Simulation summary

With HSE06 on r2SCAN geometries, we obtain for a Zn atom (bonded to 3 O; to 4 O without the defect; 2.82 Å from the defect) at an O vacancy with one H 3.8 Å away (charge -1; as H on metal; the missing O was bonded to 2 Ga and 1 Zn; the metals nearest to the vacant site are Zn at 1.7 Å, Ga at 1.8 Å, Zn at 2.1 Å, Zn at 2.4 Å and Zn at 2.8 Å) in amorphous GaZnO_x (Ga/Zn = 1/2) (remark: such values missed their lab check; a learned potential made the glass; metals trap two of the electrons, and in HSE06 such forms are almost never as stable as charge +1) a ⁶⁷Zn NMR quadrupolar coupling parameter C_Q of 55.5 MHz.